{"compound": "Al3PdHf2", "space_group": "No. 166", "method": "r2SCAN+D3(BJ)", "formation energy [eV atom⁻¹]": -0.69}
{"compound": "WVS2Se2", "space_group": "No. 8", "method": "SCAN+rVV10", "remark": "doubtful: it includes the strain energy of another functional's geometry", "formation energy [eV atom⁻¹]": -0.79}